Computed values

Within HSE06 hybrid DFT, an O vacancy with added F near the interface of SiO2 on the polar faces of 4H-SiC (model 3) (d = 0.8 Å into a-SiO₂ from interface 1, 4H-SiC(0001) Si face / a-SiO₂) (remark: one site in one model; the passivant doesn't stay bonded at the defect; this method missed its lab check) is found to have an E(0/-1) − EV in terms of the 4H-SiC valence band edge of 2.26 eV.